Calculated properties

- rhombohedral Ga4B3As7 [R3m], under biaxial strain of +2% in the (0001) plane: hybrid DFT (HSE06) calculated bandgap energy 0.87 eV
- trigonal Ti2VSSe5 [P3m1], applied [11-20]–[1-100] shear of +3%: r²SCAN+D3(BJ) magnetization M 0.12 Bohr magnetons per atom
- monoclinic GaAl3P2Sb2 [Cm]: hybrid DFT (HSE06) lattice parameter a 13.69 Å, lattice constant b 4.105 Å, c lattice constant 7.106 Å, ρ_calc 3.851 g/cm³, average distance from each atom to its closest neighbor 2.447 Å, lattice angle β of the conventional cell 99.99 degrees
- Y2Ir6B [Fm-3m], +2% biaxial strain in the (001) plane, other dimensions held: PET-MAD-S 1.6 (machine-learned potential) strain energy per atom 18.89 meV/atom, mean biaxial stress (tension positive) 9.309 GPa
- tetragonal Nb8Ru [I4/mmm]: DFT (PBEsol) volume 16.9 Å^3/atom
- Co3Pt7 [C2/m]: MACE-MPA-0 (machine-learned potential) volume 14.5 Å^3/atom
- monoclinic C4H7BrINTe2 [Cc], pressurized to 3 GPa: hybrid DFT (HSE06) calculated bandgap energy 2.30 eV
- RuSi [P63/mmc]: rSCAN (remark: doubtful) average Fermi velocity 2.338 10⁵ m/s